Calculated properties

HSE06 on r²SCAN geometries run on amorphous indium gallium oxide with an atomic In:Ga ratio of 3:1, In atom (with a share of the trapped electrons; neighbours O at 2.12, 2.15, 2.18, 2.22 and 2.61 Å; nearest metal Ga at 2.61 Å; 3.73 Å from the defect) at interstitial H (charge -1; as a hydroxyl; nearest metals Ga at 2.3 Å, In at 2.4 Å, Ga at 2.6 Å, In at 2.6 Å and In at 3.4 Å) (remark: such values missed their lab check, which had only other elements; a learned potential made the glass; it may ionize in a larger cell; metals trap two of the electrons, and in HSE06 such forms are almost never as stable as charge +1) finished: quadrupole coupling C_Q of ¹¹⁵In = 310 MHz, field-gradient asymmetry η = 0.86
HSE06 on r²SCAN geometries run on amorphous indium zinc oxide with an atomic In:Zn ratio of 5:1, In atom (bonded to 6 O; 3.46 Å from the defect) at an O vacancy holding one H (charge +1; as H on metal; the missing O was bonded to 4 In; nearest metals In at 2.0 Å, In at 2.3 Å, In at 2.5 Å, In at 2.9 Å and Zn at 3.4 Å) (remark: such values missed their lab check, which had only other elements; a learned potential made the glass) finished: quadrupole coupling C_Q of ¹¹⁵In = -141 MHz